DFT results

[GAM] Y5Au4Al in No. 123 (remark: doubtful: it includes the strain energy of another functional's geometry): ΔHf = -0.47 eV/atom
[SCAN] Nb3Te4 in P63/m (remark: doubtful: it includes the strain energy of another functional's geometry): ΔHf = -0.51 eV/atom
[MACE-MPA-0 (machine-learned potential)] Nb3CoRh2 in No. 12: ΔHf = -0.28 eV/atom
[SevenNet-0 (machine-learned potential)] ZnNbF6 in No. 149: ΔHf = -2.61 eV/atom
[PET-OMAD-S (machine-learned potential)] PtPdSi in No. 38: ΔHf = -0.72 eV/atom
[SevenNet-0 (machine-learned potential)] Hf2Ti2Mn3Ir in Pmmm: ΔHf = -0.44 eV/atom
[DFT-PBEsol] Tl3GaS4 in No. 97: ΔHf = -0.13 eV/atom
[DFT (LDA)] LaYCu2S2Te2 in Pc (remark: doubtful: it includes the strain energy of another functional's geometry): ΔHf = -1.30 eV/atom
[BEEF-vdW] LaLuW2O8 in No. 5 (remark: doubtful: it includes the strain energy of another functional's geometry): ΔHf = -2.67 eV/atom
[DFT-r2SCAN] NaLiTeF6 in No. 149: ΔHf = -2.55 eV/atom
[DFT-PBEsol] SrCa3Cu4 in No. 156: ΔHf = -0.08 eV/atom
[r²SCAN+rVV10] Sc3In2AlN6 in No. 38: ΔHf = -1.28 eV/atom